DFT results

- LuCoSi (lutetium cobalt silicide) in P4/nmm, No. 129: optB88-vdW+U electronic density of states near the Fermi level (within about 0.2 eV) 0.832 states/eV per atom
- Mg-Rh-Cu compound Mg<sub>3</sub>Rh<sub>2</sub>Cu in Cmmm, No. 65: PBEsol electronic density of states near the Fermi level (within about 0.2 eV) 0.226 states/eV per atom, Voigt–Reuss–Hill shear modulus 58.03 GPa, VRH Young's modulus 148.1 GPa, ν<sub>VRH</sub> 0.276, isotropic aggregate V<sub>P</sub> 5.392 km s⁻¹, polycrystalline transverse sound velocity 2.997 km s⁻¹
- NbMoRu in P4/nmm: r²SCAN+SOC electronic density of states near the Fermi level (within about 0.2 eV) 0.678 states/eV per atom
- IrSnSe<sub>4</sub> (iridium tin selenide) in C2/m, No. 12, biaxially strained by +0.8% in the (100) plane: HSE06+D3(BJ) electronic density of states near the Fermi level (within about 0.2 eV) 0.391 states/eV per atom, total energy per atom referenced to zero strain 1.502 meV/atom, average in-plane stress (σ<sub>xx</sub> + σ<sub>yy</sub>)/2 (tensile > 0) 1.393 GPa
- YInSc<sub>2</sub>Te<sub>2</sub> (yttrium indium scandium telluride) in P4mm, No. 99, biaxially strained by +0.8% in the (001) plane: HSE06 electronic density of states near the Fermi level (within about 0.2 eV) 0.594 states/eV per atom
- V-Al compound VAl in Cmcm, No. 63: r²SCAN electronic density of states near the Fermi level (within about 0.2 eV) 0.571 states/eV per atom, mean Fermi speed 3.078 10⁵ m/s, orientationally averaged unscreened plasma frequency 3.515 eV, ⟨ρλ⟩ (orientational average) 15.99 10⁻¹⁶ Ω m²
- Ti-Nb-Rh-Al compound TiNbRh<sub>4</sub>Al<sub>2</sub> in Pmm2, No. 25, fixed TiNbCo<sub>4</sub>Al<sub>2</sub> cell: LDA (remark: doubtful: the average over energy may be far from the value at the Fermi level itself, and can even change the other way) electronic density of states near the Fermi level (within about 0.2 eV) 0.646 states/eV per atom
- TiWPtAl3 in Amm2, -1% uniaxial strain along [010]: PBEsol electronic density of states near the Fermi level (within about 0.2 eV) 0.324 states/eV per atom, total energy per atom referenced to zero strain 0.568 meV/atom, uniaxial stress (tension positive) -1.376 GPa
- CuGaSe<sub>2</sub> (copper gallium selenide) in P3m1, No. 156: MS-PBEl electronic density of states near the Fermi level (within about 0.2 eV) 0.151 states/eV per atom, mean Fermi speed 2.618 10⁵ m/s
- AlB<sub>3</sub>N<sub>3</sub>P in R3m, No. 160: HSE12s electronic density of states near the Fermi level (within about 0.2 eV) 0.041 states/eV per atom
- Sc-Zr-Ru-Ir compound ScZrRuIr in F-43m, No. 216: r²SCAN+rVV10 electronic density of states near the Fermi level (within about 0.2 eV) 0.227 states/eV per atom
- V-Ta compound VTa<sub>2</sub> in I4/mmm, No. 139: HSE06 electronic density of states near the Fermi level (within about 0.2 eV) 1.165 states/eV per atom, mean Fermi speed 4.813 10⁵ m/s
- Mg-Pt-Zn compound Mg<sub>2</sub>PtZn in P4/mmm, No. 123: r²SCAN+SOC electronic density of states near the Fermi level (within about 0.2 eV) 0.290 states/eV per atom
- FeSi2 in P4/mmm, +1% uniaxial strain along [001]: LDA electronic density of states near the Fermi level (within about 0.2 eV) 0.388 states/eV per atom, mean Fermi speed 2.560 10⁵ m/s, total energy per atom referenced to zero strain 1.654 meV/atom, uniaxial stress (tension positive) 4.400 GPa
- Cr-Ir compound CrIr<sub>3</sub> in Pm-3m, No. 221, +1.5% biaxial strain parallel to (110), zero out-of-plane strain: v2-sregTM electronic density of states near the Fermi level (within about 0.2 eV) 0.732 states/eV per atom, mean Fermi speed 5.454 10⁵ m/s, spin polarization ratio near the Fermi energy 42.52 %, highest spin magnetic moment among all atomic sites 2.075 Bohr magnetons
- Co-Pt compound CoPt<sub>3</sub> in C2/m, No. 12, biaxially strained by +2.4% in the (001) plane: mBEEF electronic density of states near the Fermi level (within about 0.2 eV) 1.020 states/eV per atom, mean Fermi speed 3.519 10⁵ m/s, spin polarization ratio near the Fermi energy -28.13 %, highest spin magnetic moment among all atomic sites 2.228 Bohr magnetons; vs lab value: unstrained CoPt3 (L1_2 ordered, Pm-3m): ordered moment 1.64 μB (for Co, bulk, chemically ordered, polarized neutron scattering)
- W-Nb-Mo compound WNb<sub>2</sub>Mo<sub>3</sub> in Cmmm, No. 65: LDA (VWN) electronic density of states near the Fermi level (within about 0.2 eV) 0.538 states/eV per atom
- SnPtS2Se2 in P-3m1: rev-vdW-DF2 electronic density of states near the Fermi level (within about 0.2 eV) 0.142 states/eV per atom, Voigt–Reuss–Hill shear modulus 22.80 GPa, VRH Young's modulus 58.02 GPa, C<sub>11</sub> 133.7 GPa, C<sub>12</sub> 47.15 GPa, C<sub>13</sub> 27.70 GPa
- SrIrRhO6 in P312: PBEsol+SOC (remark: doubtful) electronic density of states near the Fermi level (within about 0.2 eV) 0.705 states/eV per atom, highest spin magnetic moment among all atomic sites 0.023 Bohr magnetons
- Ti3AuN in Pm-3m, ε_biax = +1% in the (001) plane: r²SCAN+D3(BJ)-ATM electronic density of states near the Fermi level (within about 0.2 eV) 0.648 states/eV per atom, spin polarization ratio near the Fermi energy 51.18 %, highest spin magnetic moment among all atomic sites 0.293 Bohr magnetons, total energy per atom referenced to zero strain 1.100 meV/atom, average in-plane stress (σ<sub>xx</sub> + σ<sub>yy</sub>)/2 (tensile > 0) 2.476 GPa
- Ti3Ni2Ga in P4/mmm: WC electronic density of states near the Fermi level (within about 0.2 eV) 1.069 states/eV per atom
- Zr-Au-Cu compound Zr<sub>2</sub>AuCu in P4/mmm, No. 123: LDA (remark: doubtful) electronic density of states near the Fermi level (within about 0.2 eV) 1.121 states/eV per atom
- HfCdZn in P4/nmm: OFR2 electronic density of states near the Fermi level (within about 0.2 eV) 0.497 states/eV per atom
- Ti-Ir-Co-Al compound TiIrCoAl in F-43m, No. 216, pressurized to 8 GPa: r²SCAN+rVV10 electronic density of states near the Fermi level (within about 0.2 eV) 0.262 states/eV per atom, mean Fermi speed 4.625 10⁵ m/s, spin polarization ratio near the Fermi energy 99.98 %, highest spin magnetic moment among all atomic sites 1.227 Bohr magnetons